Computed values

HfO2 (P42/nmc), +4.5% uniaxial strain along [001], other dimensions held
functional: MACE-MPA-0 (machine-learned potential)
energy relative to the unstrained cell: 15.57 meV/atom
uniaxial stress, positive in tension: 8.979 GPa